First-principles data

Within HSE06+D3(BJ), Pt3TeSSe4 in P3m1 is found to have a density of states within about 0.2 eV of the Fermi level of 0.115 states/eV per atom.

V2W3Sn in Cmmm was studied in PBEsol, where its density of states within about 0.2 eV of the Fermi level equals 0.631 states/eV per atom.

Within PET-OMat-S+D3(BJ) (machine-learned potential), Mg2Al2Se5 in P-3m1 (+4.5% shear strain between [1-100] and [0001]) is found to have an energy relative to the unstrained cell of 0.955 meV/atom and a shear stress of 0.234 GPa.

MoMnNi2 in I4/mmm was studied in PBEsol, where its net magnetic moment equals 0.49 μB per atom.